gaseous Fe(iPr-amd)2⁺ (sextet, cation of: bis(N,N'-diisopropylacetamidinato)iron) was studied in B2GP-PLYP-D3(BJ)//ωB97X-D3(BJ), where its electronic energy of the quartet relative to the sextet equals 0.33 eV.